Calculated properties

compound, symmetry, case, functional, result
lithium hafnate (Li₂HfO₃), C2/c, "missing oxygen atom, Wyckoff site 8f, x = 0.23, y = 0.42, z = 0.51, optimal growth conditions for forming this defect", r2SCAN with HSE06 band edges, "formation energy (charge +2, Fermi level at VBM) -6.94 eV; formation energy (charge +1, Fermi level at VBM) -3.25 eV; formation energy (charge 0, Fermi level at VBM) 1.32 eV; formation energy (charge -1, Fermi level at VBM) 7.20 eV; formation energy (charge -2, Fermi level at VBM) 13.12 eV"
barium hexafluorostannate (BaSnF₆), R3̄, "neutral missing tin atom, Sn-rich limit", r²SCAN, change in total magnetic moment 0.0 Bohr magnetons
CdₓMg₁₋ₓSe (x = 0.636), P6₃mc, randomly substituted solid solution, HSE06, computed energy gap including spin-orbit interaction 2.14 eV; computed band-gap bowing 0.41 eV
hexagonal diamond Si, P63/mmc, "Ge on Si's site, in the growth that favours it most", r2SCAN with HSE06 band edges, E_form (EF at midgap) 0.05 eV
bixbyite In2O3, Ia-3, Ti on In's site next to interstitial O, r²SCAN, binding energy for Ti_In (q = +1) + Oᵢ (q = +1) → (Ti_In-Oᵢ) (q = +2) (positive if bound) 0.25 eV; binding energy for Ti_In (q = +1) + Oᵢ (q = 0) → (Ti_In-Oᵢ) (q = +1) (positive if bound) 0.76 eV; binding energy for Ti_In (q = +1) + Oᵢ (q = -2) → (Ti_In-Oᵢ) (q = -1) (positive if bound) 1.27 eV
Ca4 Rh1, Cmce, -, r2SCAN+rVV10, computed Eg (1L) 0.00 eV
Ag1 Al1 La1, Pnma, -, r²SCAN, ΔHf -0.40 eV/atom
MgBeSn2P4, I-4, "Be vacancy, in the growth that favours it most", r2SCAN with HSE06 band edges, "formation energy (charge -2, Fermi level at VBM) 4.07 eV"